First-principles data

a-InGaZnO4 (cooling rate 270 K/ps), O atom (bonded to 2 In, 1 Ga and 1 Zn at 1.90 to 2.28 Å), defect-free quenched configuration #7 by r2SCAN with semicore states (remark: such values missed their lab check; a learned potential made the glass; the sign means little, as η is near 1) -> ¹⁷O C_Q 1.98 MHz